Simulation summary

Task: estimate the r2SCAN+rVV10 result for the reaction [C4H9S]* + HfCpCl3 → Cl* + [C4H9S]Hf(C5H5)Cl2 (HfCpCl3 = trichloro(cyclopentadienyl)hafnium) at a full inhibitor layer of butanethiol (bound by BuSH + OH* → C4H9S* + H2O; 3.3 per nm²) on amorphous HfO2 with 6.7 OH per nm² (1.19 nm² cell) (remark: not checked against measurements; one patch of a glass that a learned potential made).
Answer: E(separated products) − E(separated reactants) 0.15 eV